* reaction Ru(acac)3(g) + 19/2 O3(g) → Ru(s) + 9 CO2(g) + 6 CO(g) + 21/2 H2O(g), acac: acetylacetonate: ωB97M-V with measured sublimation enthalpies (remark: this method missed its lab check) enthalpy change of the reaction at 298 K -75.37 eV
* reaction Mo((CH3)3CN)2Cl2(g) + 1/5 H2O(g) → Mo(s) + 2 CH3C(CH3)NH(g) + 3/5 CH3CCH(g) + 1/5 CO(g) + 2 HCl(g): CCSD(T) with measured sublimation enthalpies enthalpy change of the reaction at 298 K 3.19 eV